Calculated properties

compound & theory & remark & result \\
\hline
vacant O site in amorphous In–Zn oxide (In:Zn = 5:1) & HISS & a learned potential made the glass; not checked against measurements & standard deviation over samples of the long-range migration barrier from the deepest site (charge +2) 0.34 eV \\
H at an interstitial site in amorphous In-Ga-Zn oxide (In:Ga:Zn = 1:1:2 at. ratio) & DFT (r2SCAN) & a learned potential made the glass; the activation energy is too high, to judge by measurements & standard deviation over samples of the long-range migration barrier from the deepest site (charge +1) 0.14 eV \\
interstitial H in amorphous InGaZnO4 (cooled at 3 K/ps) & DFT (r2SCAN) & a learned potential made the glass; the activation energy is too high, to judge by measurements & standard deviation over samples of the long-range migration barrier from the deepest site (charge +1) 0.15 eV \\
H at an interstitial site in amorphous In-Zn oxide (In:Zn = 1:3 at. ratio) & DFT (r2SCAN) & a learned potential made the glass; the activation energy is too high, to judge by measurements & standard deviation over samples of the long-range migration barrier from the deepest site (charge +1) 0.18 eV \\
O vacancy in amorphous In–Ga–Zn–O with a cation ratio In:Ga:Zn of 4:2:3 & DD-PBE0 & a learned potential made the glass; not checked against measurements & standard deviation over samples of the long-range migration barrier from the deepest site (charge +2) 0.19 eV \\
interstitial H in amorphous In-Ga-Zn oxide (In:Ga:Zn = 2:2:1) & HSE06 (relaxed in HSE06) & a learned potential made the glass; the activation energy is too high, to judge by measurements & standard deviation over samples of the long-range migration barrier from the deepest site (charge +1) 0.12 eV \\
H at an interstitial site in amorphous In-Ga oxide (In:Ga = 1:2 at. ratio) & HISS & a learned potential made the glass; the activation energy is too high, to judge by measurements & standard deviation over samples of the long-range migration barrier from the deepest site (charge +1) 0.26 eV \\
interstitial H in amorphous In-Ga-Zn oxide (In:Ga:Zn = 2:1:2) & DD-PBE0 & a learned potential made the glass; the activation energy is too high, to judge by measurements & standard deviation over samples of the long-range migration barrier from the deepest site (charge +1) 0.14 eV \\
H at an interstitial site in amorphous In-Zn oxide (In:Zn = 1:2 at. ratio) & HISS & a learned potential made the glass; the activation energy is too high, to judge by measurements & standard deviation over samples of the long-range migration barrier from the deepest site (charge +1) 0.09 eV \\
O-site vacancy in the amorphous phase of In2O3 & DFT (r2SCAN) & a learned potential made the glass; not checked against measurements & standard deviation over samples of the long-range migration barrier from the deepest site (charge +2) 0.26 eV \\
O vacancy in amorphous In–Ga–Zn–O with a cation ratio In:Ga:Zn of 3:1:1 & DFT (r2SCAN) & a learned potential made the glass; not checked against measurements & standard deviation over samples of the long-range migration barrier from the deepest site (charge +2) 0.31 eV \\
an O vacancy in amorphous In-Ga-Zn oxide (In:Ga:Zn = 4:1:1) & HISS & a learned potential made the glass; not checked against measurements & standard deviation over samples of the long-range migration barrier from the deepest site (charge +2) 0.30 eV \\